Computed values

We ran rev-vdW-DF2 on the band of the antisymmetric Si-O stretch of OH bonded to Si (mixed with the Si-O stretch of O bonded to Hf and Si; 2 modes per cell) at the reacting site before the step O-H* + (O)2Hf(NEtMe)2* → (O)3Hf(NEtMe)* + HNEtMe (earlier: Hf(NEtMe)4 binds at O-H and loses NEtMe as HNEtMe, then the grafted group loses NEtMe as HNEtMe to another O-H) on amorphous SiO2 with 4.1 OH/nm² (1.5 nm² cell) (remark: such values missed their lab check in r2SCAN+rVV10; one small patch, and a learned potential made the glass) and found that its ω_harm (intensity-weighted mean) is 999 cm-1.